DFT results

Task: estimate the r2SCAN+rVV10 result for adsorption structure of MoO2Cl2 on unterminated cubic TaN(100), distorted (0.65 intact molecules per nm²) (remark: the thin slab distorts; the surface is metastable, as it has a lower form).
Answer: shortest bond from adsorbate Cl to surface Ta 2.51 angstrom, shortest bond from adsorbate Mo to surface N 2.13 angstrom, shortest bond from adsorbate O to surface Ta 1.90 angstrom, largest Mo-Cl bond length change upon adsorption 0.331 angstrom and largest Mo-O bond length change upon adsorption 0.275 angstrom